BEEF-vdW predicts that Y₂WCo₂ intermetallic (Immm) has a heat of formation of -0.07 eV per atom.